hafnium(III) nitride (P6$_{3}$/mmc), point defect Se$_{N}$, 1-in-24 replacement
functional: r2SCAN
unit cell dimension a: 3.169 Å
length of lattice vector c: 5.498 Å
⟨d$_{NN}$⟩ (dopant site, 6-fold coordination): 2.491 Å
change in cell volume per atom: 2.906 %

IrRhNi$_{2}$Al$_{4}$ (R-3m), (11-20) face, film thickness 6.2 Å
functional: r2SCAN+rVV10
surface energy: 1.9 J/m^2

Sr4FeCo3N8 (Cm)
functional: PBEsol
mean atomic volume: 14 Å3/atom

LaCu$_{2}$Zn$_{2}$ (I4/mmm), neutral point defect V$_{Zn}$, 25 atoms per supercell, pure elements as reference
functional: r2SCAN+D3(BJ)
energy of formation: 1.1 eV

Sr$_{2}$NiSbO$_{6}$ (Fm-3m)
functional: TM
mean atomic volume: 12 Å3/atom

YMnSi (Pnma)
functional: PBEsol+DMFT
largest persistent d-electron local moment in the paramagnet: 3.240 μB
largest instantaneous d-electron local moment: 3.457 μB

W2RuSe4 (P-1), P substituting for Se (site 3 of 4), 1 in 16
functional: PBEsol
substitutional energy: 1.3 eV

Ti$_{2}$TaSi$_{6}$ (C222), (001) face, film thickness 13.1 Å
functional: HSE06
workfunction: 3.8 eV

Au$_{9}$CuIn$_{2}$ (P4/mmm), point defect Ga$_{Au}$ (site 4 of 4), 1-in-18 replacement
functional: PBEsol
substitutional energy: -0.2 eV

V$_{3}$W (Fm-3m), neutral point defect H$_{i}$, supercell size: 32 atoms, chemical potential limit: W-rich
functional: PET-OMAD-S (machine-learned potential)
energy of formation: -0.3 eV

HfTiNi$_{2}$Cu$_{2}$Ga$_{2}$ (P-4m2), neutral point defect V$_{Cu}$, 32 atoms per supercell, pure elements as reference
functional: r2SCAN+rVV10+SOC
remark: doubtful: it includes the strain energy of another functional's geometry
energy of formation: 0.2 eV

Co$_{3}$C$_{2}$Se$_{2}$O$_{10}$ (C2/m)
functional: r2SCAN+rVV10
maximum atom-resolved spin moment: 2.649 μB

Al$_{3}$BP$_{2}$As$_{2}$ (Pmm2), neutral point defect V$_{B}$, 72-atom supercell
functional: HSE06
computed maximum gap around the Fermi energy: 0.969 eV
computed highest occupied to lowest unoccupied eigenvalue gap: 0.000 eV

Zn$_{2}$SnSiAs$_{4}$ (P1)
functional: MS1
computed E$_{g}$: 0.0 eV

Ca$_{5}$PdAg$_{4}$ (P4/mmm), (110) face, film thickness 10.2 Å
functional: PBEsol
surface energy: 0.7 J/m^2

Sr$_{3}$Cu$_{2}$Ge$_{3}$ (Cmcm), (110) face, film thickness 7.9 Å
functional: vdW-DF3-opt1
workfunction: 3.2 eV

Pb$_{2}$Sn$_{2}$S$_{3}$Te (P-1), neutral point defect V$_{S}$ (next to 2 Pb and 4 Sn), 32-atom supercell
functional: HSE06
computed maximum gap around the Fermi energy: 0.580 eV
computed highest occupied to lowest unoccupied eigenvalue gap: 0.000 eV

HfTaSnSe6 (P3m1)
functional: r2SCAN+D3(BJ)
electronic density of states near the Fermi level (within about 0.4 eV): 0.240 states/eV per atom

In$_{2}$Ga$_{5}$P$_{4}$As$_{3}$ (Cm), point defect Zn$_{Ga}$ (site 2 of 5), 1-in-10 replacement
functional: HSE06
computed maximum gap around the Fermi energy: 1.363 eV
computed highest occupied to lowest unoccupied eigenvalue gap: 0.000 eV

Ta$_{2}$TiNb$_{3}$Pt$_{2}$ (C2)
functional: LDA
electronic density of states near the Fermi level (within about 0.4 eV): 0.896 states/eV per atom

In4AsSb3 (I-42m), neutral As-on-Sb antisite (site 1 of 2), 32-atom cell, from the pure elements
functional: HSE06
remark: doubtful: it includes the strain energy of another functional's geometry
energy of formation: 0.0 eV

Zr$_{2}$TaSe$_{5}$Te (P1)
functional: HSE06+D3(BJ)
electronic density of states near the Fermi level (within about 0.4 eV): 0.267 states/eV per atom

Sr$_{2}$Bi$_{2}$O$_{5}$ (Pnma), point defect Cd$_{Bi}$ (site 2 of 2), 1-in-8 replacement
functional: PBEsol
remark: doubtful: the moment doesn't fit the electron count, so bands are partly filled on this k-mesh
M$_{tot}$ per cell: 0.889 μB
maximum atom-resolved spin moment: 0.289 μB

NiPtAg$_{4}$Cu$_{10}$ (Pm)
functional: r2SCAN
enthalpy of formation: 0.1 eV atom⁻¹

La$_{2}$ScGe$_{2}$ (P4/mbm), neutral point defect La$_{i}$, 30 atoms per supercell, pure elements as reference
functional: r2SCAN
energy of formation: 3.4 eV

Mg4Bi3 (I-43d), neutral Mg vacancy, 28-atom cell, Bi-rich
functional: HSE06
remark: doubtful: it includes the strain energy of another functional's geometry
energy of formation: 0.9 eV

Pd6Al5 (C2/m), Cu substituting for Pd (13-fold site), 1 in 18
functional: PET-OMat-S (machine-learned potential)
substitutional energy: 1.2 eV

Zr$_{2}$TaFe (P4mm)
functional: r2SCAN
enthalpy of formation: 0.0 eV atom⁻¹

GaAl$_{4}$P$_{4}$As (Cm), (010) face, film thickness 7.8 Å
functional: WC+SOC
ionization energy: 5.6 eV

pyrochlore Pb2Ta2O7 (Fd-3m)
functional: r2SCAN
mean atomic volume: 14 Å3/atom

CaCu6Sb4 (P3), neutral Sb vacancy (9-fold site), 33-atom cell
functional: HSE06
electronic density of states near the Fermi level (within about 0.4 eV): 0.300 states/eV per atom

Ti$_{2}$CoCu (Fm-3m), point defect Ni$_{Cu}$, 1-in-8 replacement
functional: PET-OMat-S (machine-learned potential)
substitutional energy: -0.6 eV